Simulation summary

r2SCAN run on CoAl in Pm-3m, Ar trapped at a vacancy of Co (remark: not checked against measurements; run without spin, though r2SCAN would give the crystal moments; the small cell strains the interstitial, raising its energy) finished: log₁₀ cv for 50% Ar trapping at 100 °C (cv in vacancies per host atom) = -71.5, log₁₀ cv for 50% Ar trapping at 400 °C (cv in vacancies per host atom) = -39.6, log₁₀ cv for 50% Ar trapping at 800 °C (cv in vacancies per host atom) = -24.8